Computed values

Formula & Space group & Case & Method & Remark & Result \\
\hline
Co5CuAl6 & Cmmm & - & SevenNet-l3i5 (machine-learned potential) & - & Hill shear modulus 70.74 GPa; VRH-averaged elastic modulus E 186.1 GPa; Poisson's ratio (Hill) 0.315; longitudinal acoustic velocity (polycrystalline average) 6.578 km s⁻¹; v$_t$ (polycrystal) 3.417 km s⁻¹; Debye temperature Θ$_D$ from the average sound velocity 499.0 K \\
TaW2Mo & P4mm & (110) surface, 4.5 Å film & r²SCAN+D3(BJ)-ATM & - & electronic DOS in a window of about ±0.2 eV centered on the Fermi energy 1.148 states/eV per atom \\
LaRhSn5 & P4/mmm & neutral Sn vacancy (12-fold site), 28-atom cell, from the pure elements & GGA-PBEsol & doubtful & defect formation enthalpy ΔH$_f$ 0.62 eV \\
Hf3Se & Cmcm & Sn substituting for Hf (15-fold site), 1 in 18 & HSE & doubtful & substitution energy E$_{sub}$ 0.90 eV \\
Rh$_4$Ru & R$\bar{3}$m & (10$\bar{1}$1) slab, 9.2 Å thin film & r²SCAN & - & WF 4.79 eV \\
InTl$_5$S$_4$ & C2/m & - & r²SCAN+rVV10 & - & effective mass of electrons 0.38 m_e \\
PdNiIn3 & P-3m1 & - & GGA-PBEsol & - & electronic DOS in a window of about ±0.2 eV centered on the Fermi energy 0.320 states/eV per atom \\
Zn$_5$S$_4$Te & I$\bar{4}$ & - & Stillinger-Weber (force field) & - & lowest ω$_{opt}$(Γ) (< 0 if imaginary) 112.9 cm⁻¹ \\
Pt$_3$Mn & P6$_3$/mmc & (0001) slab, 6.7 Å thin film & GGA-PBEsol & - & net magnetic moment μ 1.12 μB/atom \\
Al$_4$Ni$_4$CoTi & Cm & (010) slab, 8.1 Å thin film & HSE & - & electronic DOS in a window of about ±0.2 eV centered on the Fermi energy 0.381 states/eV per atom \\
Ir4Ni & R-3m & - & PET-OMat-S (machine-learned potential) & without LO-TO splitting & ω$_{max}$(Γ) 252 cm⁻¹ \\
CaAlSiN$_3$ (CASN) & P2$_1$ & (100) slab, 14.7 Å thin film & DFT-LDA & - & ionization potential (IP) 3.93 eV \\
Pd$_3$Sc$_2$Y & P4/mmm & (110) slab, 9.4 Å thin film & r²SCAN & - & WF 3.36 eV \\
AgPdF$_4$ & P2$_1$/c & (001) slab, 5.6 Å thin film & WC & doubtful: a missing or small moment may come from starting with too little spin, or none & calculated E$_{gap}$ 0.00 eV \\
NiHf$_2$GeSi & - & (010) thin film, slab thickness of about 8 Å, indexed in the ordered cell, Ge atoms nearest the surface replaced with Pd & HSE & - & WF 4.22 eV \\
LaIr2Al2 & P4/nmm & (100) surface, 12.8 Å film & optB88-vdW & - & electronic DOS in a window of about ±0.2 eV centered on the Fermi energy 0.576 states/eV per atom \\
Ga$_2$Cd$_4$AuAgO$_8$ & C2 & - & SevenNet-0 (machine-learned potential) & - & maximum phonon frequency at Γ (simulation cell) 581.8 cm⁻¹ \\
Ge$_2$SbS$_3$ & P$\bar{1}$ & neutral missing antimony atom ($\mathrm{v_{Sb}}$), cell size N$_{atoms}$ = 36 & r²SCAN+rVV10 & - & mean outward relaxation of the nearest neighbours around the defect -0.074 Å; maximum displacement of a host atom from its unrelaxed position 0.212 Å \\
Ga$_2$Cu$_6$Ti$_3$Ta & Cm & - & PET-OMat-S (machine-learned potential) & - & v$_t$ (polycrystal) 2.262 km s⁻¹; Debye temperature Θ$_D$ from the average sound velocity 312.0 K \\
Ag2PdO2 & C2/m & (110) surface, 8.5 Å film & GGA-PBEsol & - & calculated E$_{gap}$ 0.00 eV \\
SnGeS2Se2 & P21/m & sheet, 1 layer & r²SCAN+rVV10 & doubtful & ionization potential (IP) 6.47 eV \\
Sn$_3$Ni$_3$Ca$_2$BaGe$_6$ & Fmm2 & - & BLYP & doubtful: it includes the strain energy of another functional's geometry & E$_f$ -0.26 eV atom⁻¹ \\
C11b molybdenum digermanide & - & - & HSE & - & electronic DOS in a window of about ±0.4 eV centered on the Fermi energy 0.104 states/eV per atom \\
SrMgSc2Au4 & R-3m & W substituting for Sc, 1 in 8 & r²SCAN+SOC & doubtful: it includes the strain energy of another functional's geometry & substitution energy E$_{sub}$ 3.99 eV \\